Calculated properties

According to r²SCAN+rVV10, trigonal AsIn3P2 (space group No. 156) has a G_Hill of 32.38 GPa, a polycrystalline Young's modulus (Hill) of 83.79 GPa, an elastic stiffness coefficient c11 of 117.6 GPa, an elastic stiffness coefficient c12 of 44.99 GPa and an elastic stiffness coefficient c13 of 39.07 GPa.

At the PET-OMAD-S (machine-learned potential) level, tetragonal HgN2Ti2 (space group No. 99) (at 15 GPa) shows an atomic volume of 14.0 Å3/atom.

According to PBEsol, cubic Al3GaN4 (space group No. 215) (+1.6% biaxial strain in the (001) plane) has a direction-averaged hole mass m_h (harmonic mean) of 0.609 m0, a strain energy E_s of 4.283 meV per atom and a mean in-plane normal stress in the tension-positive convention of 4.010 GPa.

At the HSE06 level, orthorhombic AlAsInSb (space group No. 25) (on the lattice of InGaAsSb) shows a calculated VBM–CBM gap of 0.64 eV.

According to PBEsol, hexagonal tungsten monocarbide has a formation energy of -0.24 eV atom⁻¹. In the lab, it shows a formation enthalpy of -38.1 kJ/mol (hexagonal, 298 K, error above 10%).

At the r²SCAN+D3(BJ) level, tetragonal cadmium tin nitride (space group No. 115) (remark: doubtful: it includes the strain energy of another functional's geometry) shows a formation energy of 0.12 eV atom⁻¹.

At the PBE level, Sc2GaAlO6 (space group R3) shows a conduction-band effective mass of 0.61 m0.

At the PBEsol level, cubic GaO2Rb (space group No. 227) (+2% biaxial strain in the (001) plane) (remark: doubtful) shows a strain perpendicular to the (001) plane of -3.365 %.

According to MS2, vacancy-ordered double perovskite potassium hexachlorotitanate(IV) (space group No. 225) (remark: doubtful) has a conduction-band effective mass of 2.35 m0.

At the PBEsol level, tetragonal AlBi3Ga2 (space group No. 119) shows a formation energy of 0.07 eV atom⁻¹.

According to rev-vdW-DF2, orthorhombic tin monocarbide (space group No. 51) has a DOS within ~0.2 eV of E_F of 0.388 states/eV per atom.

According to PBEsol, tetragonal Br2Cs3I3Rb2 (space group No. 139) (+1.6% uniaxial strain along [001]) has a calculated lowest direct band-gap energy E_dir of 3.630 eV.

According to PBEsol, W4Mo3 (space group I4mm) has a cell length a of 2.642 Å, a unit-cell edge length c of 31.91 Å, a density of 15.26 g/cm³ and an average nearest-neighbor distance ⟨d_NN⟩ of 2.642 Å.

According to PBE, orthorhombic InPbPt (space group No. 74) has a calculated VBM–CBM gap of 0.00 eV.

According to PBEsol, MnCo7 (space group P4/mmm) (+4.5% uniaxial strain along [100], other dimensions held) has a DOS within ~0.2 eV of E_F of 1.512 states/eV per atom, a spin polarization near the Fermi level of -29.28 % and a uniaxial tensile stress (negative in compression) of 8.985 GPa.

At the PBEsol level, CdPbSTe (space group R3m) shows a formation energy of -0.39 eV atom⁻¹.